K2CdGeTe4 (I-42m) by GW (G0W0@PBEsol) => theoretical bandgap energy 1.51 eV
AuGaS2 (P42/m), on the lattice of AuAlS2 by M05-2X => theoretical lowest direct bandgap 6.870 eV
Tl2MgH4 (I4/mmm) by MACE-MPA-0 (machine-learned potential) (remark: without LO-TO splitting) => top zone-centre optical mode 1211 cm^-1
Pb7SSe4Te2 (R-3m) by MACE-MPA-0 (machine-learned potential) => V/N 31.2 Å^3/atom